Simulation summary

Formula; Symmetry; Case; Method; Result
ScHf3Pt12 intermetallic; No. 123; neutral antisite hafnium on the platinum sublattice (site 1 of 5), pure-element reservoirs, 32-atom supercell; PBEsol; E_f 1.11 eV
Ba2 Br2 Hg1 O2; No. 12; -; MACE-MPA-0+D3(BJ) (machine-learned potential); volume 26.5 Å³/atom
B2 C1 Ni2 Sc1; No. 139; (100) surface, slab thickness = 10.0 Å; PBEsol; specific surface energy 2.59 J/m^2
Ca1 Ge2 O7 Ti1; No. 5; fluorine at the oxygen position (site 2 of 4), substitution level 1/21; r²SCAN; "cell parameter a 6.835 Å; cell parameter along the b axis 8.602 Å; unit cell dimension c 4.813 Å; average distance from the dopant site to its nearest neighbor 1.799 Å; relative change in volume per atom 2.182 %"
Cu4 Ge1 P3 Sr2; No. 115; neutral missing phosphorus atom (5-fold site), pure-element reservoirs, 40-atom supercell; PBEsol; E_f 2.81 eV
ruthenium tantalum niobium carbide Ru4Ta3NbC6; No. 1; -; PBEsol; formation energy per atom -0.16 eV/atom
RhPt3Al4; R3; Zn substituting for Pt, 1 in 12; PBEsol; electronic density of states near the Fermi level (within about 0.4 eV) 0.354 states/eV per atom
Ti3Ru2Cu intermetallic; No. 123; -; vdW-DF3-opt2; electronic density of states near the Fermi level (within about 0.4 eV) 0.690 states/eV per atom
BaSrZnAl intermetallic; No. 160; lanthanum at the strontium position, substitution level 1/7; PBEsol; energy of substitution 0.16 eV
beta-Y2Si2O7; C2/m; Sr substituting for Y, 1 in 6; HSE06; "theoretical maximum bandgap in the neighbourhood of the Fermi energy 5.812 eV; theoretical electronic gap between occupied and empty levels 0.402 eV; total magnetic moment per cell 1 μ_B; largest single-site spin moment (m_max) 0.292 μ_B"
vanadium selenide VSe5; No. 63; two-dimensional crystal, 1L; rVV10; net magnetization 0.16 μ_B/atom
Pd5Ag4Zn intermetallic; No. 123; -; PET-OMAD-S (machine-learned potential); volume 15.2 Å³/atom